Relaxed structures from a DFT study of Al on C's site at the 30° Shockley partial in C (Fd-3m)

They can include metastable forms and reference structures, such as a clean host or a free molecule. Learned potentials proposed many of the starting structures, and made any amorphous part.

The defect in the dipole's cell (AlC575, charge -1), relaxed in r2SCAN:
576
Lattice="13.4648 -12.3769 0.6472 12.7765 12.3769 -0.4994 0 0 10.0687" pbc="T T T"
C 7.863 5.904 -0.174
C 10.814 3.85 -0.056
C 16.619 4.386 -0.078
C 12.258 5.909 -0.052
C 16.61 5.915 -0.087
C 9.334 6.425 -0.106
C 18.055 6.433 -0.129
C 9.35 7.979 -0.083
C 9.403 1.78 -0.024
C 13.773 1.801 0.009
C 10.848 2.308 -0.018
C 15.208 2.323 -0.015
C 15.179 3.862 -0.046
C 12.268 4.367 -0.044
C 13.712 6.422 -0.048
C 13.722 7.961 -0.032
C 10.827 8.486 -0.036
C 15.172 8.471 -0.042
C 10.876 10.031 0.018
C 15.197 10.01 -0.005
C 12.341 10.545 0.037
C 8.116 -0.294 0.133
C 12.396 -0.261 0.082
C 9.508 0.236 0.075
C 8.142 -1.855 0.205
C 18.378 -4.405 0.31
C 6.736 -3.942 0.311
C 6.735 -2.456 0.303
Al 19.917 -2.209 0.258
C 5.281 -4.429 0.374
C 19.86 -4.029 0.39
C 3.853 -1.86 0.469
C 3.886 -0.283 0.561
C 2.506 0.25 0.625
C 21.613 -1.697 0.685
C 2.629 1.813 0.743
C 25.885 -0.263 0.767
C 24.468 0.267 0.805
C 4.129 2.314 0.805
C 21.572 -0.193 0.9
C 4.159 3.858 0.864
C 21.669 2.391 0.996
C 21.682 3.913 1.009
C 5.643 4.351 0.979
C 20.23 1.902 1.118
C 8.61 3.836 1.141
C 18.787 4.413 1.109
C 18.782 5.932 1.105
C 7.136 6.417 1.064
C 6.026 -0.438 1.202
C 7.183 1.742 1.155
C 15.945 1.815 1.245
C 8.64 2.291 1.187
C 17.372 2.348 1.2
C 13.003 3.854 1.224
C 17.349 3.882 1.168
C 10.072 4.362 1.18
C 14.449 4.372 1.214
C 10.066 5.91 1.171
C 14.438 5.909 1.205
C 11.53 6.423 1.202
C 15.885 6.424 1.185
C 11.545 7.968 1.223
C 15.891 7.955 1.195
C 13.007 8.479 1.239
C 14.573 -0.254 1.329
C 18.873 -0.193 1.338
C 11.656 0.251 1.331
C 16.003 0.272 1.302
C 11.593 1.794 1.265
C 13.035 2.314 1.256
C 13.045 10.023 1.283
C 14.498 10.537 1.283
C 11.752 -10.54 1.387
C 13.207 -10.027 1.388
C 13.24 -8.484 1.43
C 14.701 -7.976 1.446
C 11.788 -4.375 1.45
C 13.233 -3.859 1.439
C 13.196 -2.317 1.405
C 10.286 -1.816 1.416
C 14.635 -1.798 1.396
C 10.226 -0.273 1.359
C 7.347 0.201 1.351
C 10.351 -7.958 1.471
C 10.354 -6.426 1.48
C 14.711 -6.431 1.465
C 11.8 -5.912 1.46
C 16.174 -5.923 1.495
C 16.168 -4.372 1.484
C 8.886 -3.883 1.495
C 17.631 -3.853 1.525
C 8.86 -2.346 1.463
C 17.574 -2.291 1.501
C 20.219 0.428 1.478
C 19.117 -6.465 1.623
C 7.456 -5.935 1.559
C 7.451 -4.417 1.555
C 6.01 -1.91 1.55
C 20.601 -4.411 1.691
C 4.558 -3.916 1.657
C 4.574 -2.393 1.673
C 18.951 -1.694 1.651
C 22.094 -3.873 1.809
C 4.738 0.212 1.795
C 22.189 -2.311 1.897
C 1.787 -0.271 1.867
C 0.369 0.259 1.904
C 23.66 -1.825 1.961
C 23.757 -0.249 2.056
C 22.381 0.304 2.12
C 4.865 1.762 2.06
C 22.399 1.867 2.205
C 6.386 2.243 2.304
C 6.386 3.817 2.288
C 20.959 4.426 2.292
C 7.863 5.9 2.348
C 19.502 2.454 2.363
C 19.502 3.94 2.353
C 7.863 4.344 2.363
C 16.621 4.386 2.44
C 16.611 5.916 2.43
C 9.333 6.425 2.414
C 18.057 6.433 2.388
C 9.347 7.981 2.433
C 18.109 0.321 2.537
C 9.394 1.778 2.496
C 13.776 1.802 2.526
C 18.086 1.866 2.465
C 10.845 2.306 2.501
C 15.211 2.323 2.503
C 10.812 3.849 2.461
C 15.181 3.862 2.471
C 12.267 4.367 2.473
C 12.258 5.909 2.466
C 13.713 6.423 2.469
C 13.725 7.963 2.485
C 10.826 8.486 2.486
C 15.178 8.474 2.475
C 10.886 10.032 2.548
C 15.21 10.015 2.51
C 13.914 -10.55 2.633
C 12.402 -0.261 2.598
C 16.72 -0.234 2.588
C 9.468 0.238 2.606
C 13.834 0.258 2.578
C 12.343 10.545 2.567
C 11.053 -10.007 2.676
C 15.386 -10.036 2.657
C 11.073 -8.472 2.71
C 15.423 -8.494 2.706
C 12.522 -7.964 2.7
C 12.528 -6.426 2.714
C 13.981 -5.914 2.717
C 9.617 -4.387 2.741
C 13.968 -4.373 2.708
C 11.056 -3.865 2.708
C 15.42 -3.857 2.72
C 11.023 -2.326 2.676
C 15.369 -2.312 2.688
C 8.119 -1.836 2.727
C 12.456 -1.805 2.652
C 16.8 -1.79 2.693
C 8.024 -0.303 2.66
C 16.898 -7.991 2.755
C 8.184 -6.436 2.794
C 16.91 -6.439 2.773
C 9.628 -5.917 2.752
C 18.382 -5.929 2.84
C 18.38 -4.363 2.821
C 6.717 -3.899 2.833
C 6.702 -2.355 2.824
C 5.278 -4.42 2.892
C 19.858 -3.837 2.887
C 19.844 -2.253 2.877
C 3.889 -1.859 2.984
C 21.417 -1.771 3.118
C 3.991 -0.302 3.066
C 2.553 0.245 3.126
C 20.273 0.432 3.173
C 25.877 -0.261 3.299
C 21.593 -0.215 3.327
C 24.46 0.271 3.336
C 2.641 1.81 3.255
C 4.135 2.308 3.317
C 4.164 3.859 3.378
C 20.256 1.905 3.538
C 21.679 2.401 3.494
C 21.686 3.919 3.522
C 5.645 4.354 3.493
C 18.786 4.416 3.636
C 18.782 5.934 3.63
C 7.123 6.441 3.563
C 7.161 1.734 3.682
C 8.633 2.284 3.708
C 17.369 2.354 3.724
C 8.605 3.833 3.659
C 13.003 3.855 3.74
C 17.347 3.886 3.694
C 10.071 4.36 3.698
C 14.448 4.372 3.73
C 10.064 5.91 3.688
C 14.438 5.909 3.722
C 11.53 6.422 3.72
C 15.884 6.424 3.702
C 11.544 7.966 3.74
C 15.889 7.953 3.714
C 18.964 -0.197 3.763
C 11.659 0.251 3.84
C 15.995 0.271 3.828
C 11.594 1.795 3.78
C 15.942 1.817 3.769
C 13.035 2.314 3.772
C 13.008 8.479 3.756
C 13.05 10.022 3.8
C 14.503 10.537 3.798
C 11.751 -10.538 3.91
C 13.207 -10.025 3.909
C 13.239 -8.483 3.949
C 13.191 -2.317 3.925
C 10.287 -1.817 3.927
C 14.627 -1.8 3.918
C 10.233 -0.272 3.866
C 14.567 -0.254 3.855
C 7.271 0.199 3.936
C 10.353 -7.955 3.987
C 14.701 -7.973 3.964
C 10.355 -6.425 3.998
C 14.712 -6.429 3.982
C 11.8 -5.912 3.977
C 16.176 -5.918 4.012
C 11.786 -4.375 3.968
C 16.166 -4.369 4
C 8.886 -3.883 4.006
C 13.23 -3.859 3.957
C 17.632 -3.846 4.038
C 8.862 -2.346 3.974
C 17.597 -2.294 3.99
C 19.082 -1.745 4.028
C 19.119 -6.455 4.135
C 7.456 -5.935 4.069
C 7.451 -4.417 4.062
C 20.594 -4.364 4.201
C 4.555 -3.919 4.18
C 4.565 -2.4 4.209
C 5.984 -1.907 4.161
C 22.078 -3.865 4.323
C 22.112 -2.31 4.389
C 1.799 -0.272 4.374
C 4.66 0.218 4.378
C 0.38 0.259 4.411
C 23.613 -1.814 4.454
C 5.971 -0.435 4.525
C 23.697 -0.248 4.581
C 22.255 0.3 4.639
C 4.844 1.773 4.588
C 22.356 1.858 4.72
C 6.378 2.256 4.824
C 6.382 3.824 4.804
C 20.961 4.418 4.808
C 19.536 2.354 4.873
C 19.521 3.898 4.866
C 7.859 4.351 4.874
C 7.857 5.916 4.858
C 16.609 5.918 4.947
C 9.329 6.43 4.927
C 18.055 6.434 4.905
C 9.341 7.984 4.948
C 18.211 0.304 5.03
C 9.403 1.778 5.01
C 13.771 1.802 5.043
C 18.114 1.84 4.968
C 10.848 2.308 5.016
C 15.206 2.325 5.019
C 10.814 3.85 4.978
C 15.178 3.864 4.988
C 12.268 4.367 4.99
C 16.617 4.39 4.956
C 12.258 5.908 4.982
C 13.713 6.422 4.986
C 13.723 7.961 5.002
C 10.819 8.487 4.998
C 15.173 8.471 4.993
C 15.2 10.01 5.03
C 13.919 -10.55 5.148
C 12.393 -0.261 5.116
C 16.763 -0.24 5.086
C 9.508 0.235 5.109
C 13.824 0.258 5.095
C 10.861 10.032 5.05
C 12.336 10.546 5.073
C 11.037 -10.017 5.194
C 15.39 -10.037 5.171
C 11.066 -8.477 5.228
C 15.425 -8.493 5.221
C 12.519 -7.967 5.217
C 12.527 -6.427 5.231
C 13.981 -5.915 5.234
C 13.968 -4.372 5.224
C 11.053 -3.865 5.226
C 15.422 -3.856 5.235
C 11.018 -2.325 5.193
C 15.382 -2.312 5.193
C 8.142 -1.855 5.239
C 12.449 -1.805 5.169
C 16.835 -1.786 5.196
C 8.116 -0.294 5.167
C 16.9 -7.991 5.27
C 8.181 -6.435 5.311
C 16.911 -6.438 5.289
C 9.626 -5.918 5.269
C 9.614 -4.386 5.259
C 18.378 -4.361 5.337
C 6.737 -3.942 5.346
C 6.736 -2.456 5.337
C 18.382 -5.926 5.355
C 5.281 -4.428 5.408
C 19.853 -3.83 5.407
C 19.847 -2.249 5.377
C 3.855 -1.86 5.504
C 21.378 -1.768 5.644
C 3.887 -0.282 5.596
C 2.507 0.25 5.66
C 25.882 -0.262 5.802
C 24.461 0.268 5.839
C 2.63 1.815 5.777
C 4.13 2.315 5.839
C 21.505 -0.216 5.909
C 4.161 3.862 5.897
C 21.667 2.391 6.028
C 21.682 3.914 6.043
C 5.644 4.355 6.011
C 20.229 1.909 6.146
C 18.786 4.416 6.142
C 18.782 5.933 6.14
C 7.122 6.44 6.078
C 6.027 -0.438 6.236
C 7.183 1.741 6.188
C 8.64 2.29 6.219
C 17.369 2.355 6.227
C 8.61 3.834 6.171
C 17.347 3.886 6.199
C 10.072 4.362 6.213
C 14.448 4.372 6.248
C 10.065 5.911 6.204
C 14.438 5.909 6.24
C 11.529 6.423 6.235
C 15.885 6.425 6.22
C 15.891 7.955 6.23
C 18.884 -0.196 6.332
C 15.998 0.272 6.33
C 11.592 1.794 6.3
C 15.943 1.817 6.275
C 13.034 2.314 6.291
C 13.002 3.855 6.258
C 11.542 7.968 6.255
C 13.006 8.479 6.271
C 13.045 10.023 6.313
C 14.499 10.537 6.315
C 11.75 -10.541 6.422
C 13.207 -10.027 6.423
C 13.191 -2.317 6.436
C 14.628 -1.799 6.424
C 10.226 -0.273 6.393
C 14.569 -0.253 6.359
C 7.347 0.2 6.385
C 11.655 0.251 6.366
C 13.239 -8.484 6.465
C 10.35 -7.958 6.506
C 14.701 -7.975 6.481
C 10.353 -6.426 6.514
C 14.711 -6.431 6.498
C 11.799 -5.913 6.494
C 16.175 -5.92 6.528
C 11.786 -4.376 6.484
C 16.164 -4.371 6.516
C 8.886 -3.882 6.53
C 13.23 -3.859 6.472
C 8.86 -2.346 6.498
C 17.586 -2.298 6.498
C 10.285 -1.816 6.451
C 19.053 -1.752 6.509
C 20.21 0.437 6.495
C 7.456 -5.934 6.594
C 7.451 -4.416 6.59
C 17.626 -3.849 6.553
C 6.01 -1.91 6.585
C 19.117 -6.455 6.652
C 20.592 -4.365 6.721
C 4.559 -3.916 6.692
C 4.575 -2.393 6.707
C 22.078 -3.868 6.842
C 4.739 0.212 6.829
C 22.111 -2.32 6.904
C 1.787 -0.271 6.9
C 0.368 0.259 6.937
C 23.619 -1.82 6.963
C 23.739 -0.254 7.08
C 22.354 0.278 7.145
C 4.865 1.762 7.093
C 22.388 1.856 7.233
C 6.385 2.243 7.337
C 6.385 3.817 7.319
C 20.958 4.427 7.325
C 19.5 2.456 7.392
C 19.501 3.94 7.386
C 7.863 4.342 7.385
C 7.863 5.896 7.367
C 9.331 6.426 7.443
C 18.057 6.433 7.423
C 18.098 0.326 7.535
C 9.394 1.778 7.53
C 18.083 1.867 7.476
C 10.845 2.306 7.535
C 15.211 2.324 7.535
C 10.812 3.849 7.495
C 15.181 3.862 7.505
C 12.267 4.367 7.507
C 16.621 4.385 7.473
C 12.258 5.909 7.499
C 16.611 5.916 7.465
C 13.713 6.423 7.503
C 9.344 7.983 7.468
C 13.724 7.963 7.518
C 10.823 8.487 7.514
C 15.178 8.474 7.508
C 15.21 10.015 7.544
C 12.402 -0.261 7.632
C 16.712 -0.231 7.606
C 9.468 0.238 7.64
C 13.833 0.259 7.611
C 13.775 1.802 7.559
C 10.876 10.032 7.56
C 12.339 10.545 7.585
C 13.914 -10.55 7.667
C 11.048 -10.014 7.708
C 15.386 -10.036 7.69
C 11.069 -8.475 7.743
C 15.423 -8.494 7.74
C 12.52 -7.966 7.734
C 12.527 -6.427 7.748
C 13.967 -4.374 7.741
C 11.055 -3.865 7.743
C 11.023 -2.326 7.71
C 15.367 -2.312 7.699
C 12.456 -1.805 7.686
C 16.796 -1.788 7.7
C 8.024 -0.303 7.695
C 16.898 -7.991 7.788
C 8.183 -6.436 7.828
C 16.909 -6.439 7.806
C 9.627 -5.917 7.786
C 13.98 -5.915 7.751
C 9.617 -4.387 7.776
C 15.418 -3.857 7.75
C 8.119 -1.836 7.762
C 18.38 -5.93 7.872
C 5.278 -4.42 7.927
C 18.375 -4.364 7.854
C 6.717 -3.899 7.867
C 19.844 -3.837 7.923
C 6.702 -2.355 7.858
C 19.814 -2.247 7.853
C 3.889 -1.86 8.018
C 3.991 -0.303 8.1
C 21.398 -1.771 8.155
C 2.553 0.245 8.159
C 20.256 0.433 8.196
C 25.874 -0.262 8.327
C 2.64 1.808 8.288
C 21.574 -0.22 8.365
C 24.454 0.27 8.365
C 4.134 2.306 8.351
C 4.162 3.855 8.411
C 21.675 2.398 8.525
C 5.643 4.349 8.525
C 20.251 1.903 8.57
C 21.685 3.917 8.554
C 7.135 6.412 8.577
C 18.911 -0.167 8.733
C 7.161 1.735 8.716
C 8.633 2.285 8.74
C 8.606 3.833 8.691
C 17.348 3.882 8.725
C 10.071 4.36 8.731
C 18.787 4.414 8.671
C 10.065 5.909 8.721
C 18.782 5.932 8.665
C 15.884 6.423 8.737
C 15.889 7.953 8.748
C 11.594 1.795 8.815
C 15.943 1.815 8.801
C 13.036 2.314 8.807
C 17.37 2.348 8.753
C 13.003 3.854 8.775
C 14.449 4.372 8.764
C 14.438 5.908 8.756
C 11.529 6.423 8.752
C 11.544 7.967 8.772
C 13.007 8.479 8.787
C 13.046 10.022 8.828
C 14.501 10.537 8.829
C 11.748 -10.54 8.941
C 13.205 -10.027 8.942
C 14.633 -1.798 8.946
C 18.94 -1.652 8.877
C 10.233 -0.272 8.901
C 14.569 -0.254 8.887
C 11.66 0.251 8.875
C 15.995 0.271 8.859
C 13.238 -8.484 8.982
C 10.351 -7.956 9.021
C 14.7 -7.975 8.998
C 10.354 -6.426 9.031
C 14.711 -6.43 9.015
C 11.8 -5.912 9.012
C 16.174 -5.921 9.046
C 11.787 -4.375 9.002
C 16.168 -4.368 9.034
C 8.887 -3.883 9.041
C 13.232 -3.859 8.991
C 8.862 -2.346 9.009
C 13.195 -2.317 8.957
C 17.56 -2.274 8.98
C 10.288 -1.816 8.962
C 7.27 0.199 8.97
C 7.456 -5.936 9.103
C 7.451 -4.417 9.097
C 17.631 -3.845 9.068
C 19.116 -6.466 9.166
C 20.601 -4.422 9.239
C 4.554 -3.92 9.214
C 4.564 -2.401 9.243
C 5.984 -1.907 9.195
C 22.087 -3.874 9.366
C 22.164 -2.302 9.437
C 1.798 -0.273 9.406
C 4.659 0.218 9.412
C 0.378 0.258 9.443
C 23.639 -1.817 9.467
C 5.97 -0.435 9.559
C 23.704 -0.247 9.608
C 4.843 1.772 9.622
C 22.264 0.31 9.675
C 22.358 1.861 9.75
C 6.382 3.822 9.839
C 20.961 4.416 9.842
C 6.378 2.256 9.858
C 19.535 2.347 9.91
C 19.521 3.894 9.901
C 7.861 4.347 9.909
C 18.112 1.835 10.004
C 16.76 -0.238 10.122
C 13.827 0.258 10.13
C 18.199 0.306 10.062
C 13.917 -10.552 10.181
C 11.037 -10.016 10.226
C 15.387 -10.04 10.205
C 11.021 -2.325 10.228
C 15.386 -2.309 10.229
C 12.454 -1.805 10.204
C 16.832 -1.779 10.228
C 11.066 -8.476 10.261
C 15.422 -8.499 10.255
C 12.519 -7.967 10.251
C 16.893 -8 10.304
C 16.903 -6.455 10.323
C 8.181 -6.436 10.346
C 12.527 -6.427 10.265
C 9.626 -5.918 10.303
C 13.982 -5.914 10.269
C 9.614 -4.386 10.293
C 13.971 -4.372 10.259
C 11.054 -3.865 10.26
C 15.426 -3.855 10.27
C 18.361 -5.952 10.388
